DFT results

We ran DFT-r2SCAN on rhombohedral Ba₂Zr₇O₁₆(101̄1) (R3̄) (terminated by Zr over O) and found that its outer atoms move out from slab middle (Zr) is -0.47 Å.
We ran r2SCAN+rVV10 on orthorhombic potassium monophosphide(011) (P2₁2₁2₁) (terminated by K over K and K) and found that its outer atoms move out from slab middle (K) is -0.03 Å.
When orthorhombic BaRh₂Ge₄S₆(100) (Pbca) (terminated by S over Ge) is calculated with DFT-r2SCAN, the outer atoms move out from slab middle (S) is -0.15 Å.
We ran DFT-r2SCAN on monoclinic KGdPdO₃(100) (C2/m) (terminated by O over GdO) and found that its outer atoms move out from slab middle (O) is -0.04 Å.
When monoclinic Cu₂TiTe₃(100) (C2/m) (terminated by Cu over 2 Te) is calculated with DFT-r2SCAN, the outer atoms move out from slab middle (Cu) is -0.43 Å.
We ran DFT-r2SCAN on cubic double perovskite lead magnesium tungstate(210) (terminated by half a plane of Pb₂O₂ over MgWO₄) and found that its outer atoms move out from slab middle (O) is 0.58 Å and its outer atoms move out from slab middle (Pb) is -0.24 Å.
We ran DFT-r2SCAN on the (101) surface of Hf2ZrAl (P4/mmm) (ending in half a plane of HfAl over HfZr) and found that its outer atoms move out from slab middle (Hf) is -0.15 Å and its outer atoms move out from slab middle (Al) is -0.13 Å.
We ran DFT-r2SCAN on orthorhombic ZnSiAsP(001) (I2₁2₁2₁) (terminated by half a plane of As over ZnSi) and found that its outer atoms move out from slab middle (As) is 0.11 Å.